| crystal | symmetry | case | method | remark | surface energy γ [J m⁻²] |
|---|---|---|---|---|---|
| IrRhCoNi | R3m | (11-20) surface, 3.9 Å film | MACE-MPA-0 (machine-learned potential) | - | 2.4 |
| tetragonal Cu₄Pd₅W (110) | P4/mmm | film 7.9 angstroms in thickness | PET-MAD-S 1.6 (machine-learned potential) | - | 1.9 |
| PuTe | Fm-3m | (110) surface, 8.7 Å film | PBEsol | - | 0.9 |
| hexagonal IrLa₆Sn₂ (101̄0) | P6̄2m | film 14.7 angstroms in thickness | PBEsol | - | 0.9 |
| tetragonal AlGaHf (001) | P4/nmm | film 20.9 angstroms in thickness | MACE-MPA-0 (machine-learned potential) | - | 1.5 |
| tetragonal Hf₂N₅TiZr₂ (110) | I4mm | film 6.7 angstroms in thickness | PBEsol | - | 1.6 |
| monoclinic C₂La₂O (010) | C2/c | film 4.3 angstroms in thickness | HSE12s | doubtful: it includes the strain energy of another functional's geometry | 0.9 |
| hexagonal TaAs (tantalum arsenide) | P6₃/mmc | (101̄0) face, film 8.7 angstroms in thickness | r²SCAN | - | 1.6 |
| orthorhombic TaTiW₂ (010) | Imm2 | film 9.0 angstroms in thickness | vdW-DF2 | - | 2.2 |
| K2NiF4-type potassium tetrafluorocobaltate(II) | I4/mmm | (001) face, film 13.0 angstroms in thickness | PBEsol | - | 0.2 |
| FeIrPt6 | I4/mmm | (100) surface, 7.7 Å film | r²SCAN | - | 2.3 |
| tetragonal CaGe₂MnPd (100) | I4̄m2 | film 4.1 angstroms in thickness | MS0 | doubtful: it includes the strain energy of another functional's geometry | 1.1 |